Compound	Symmetry	Theory	Result
CsCmSe2	R-3m	r2SCAN+rVV10	total magnetic moment 0.00 μB per formula unit
RaZnCm2S5	I4/mcm	DFT-r2SCAN	total magnetic moment 0.00 μB per formula unit
Cs2CmF6	P-3m1	DFT-r2SCAN	total magnetic moment 6 μB per formula unit; μ_0M_s 0.38 T
Na3CmV2O8	P21/c	DFT-r2SCAN	total magnetic moment 0.00 μB per formula unit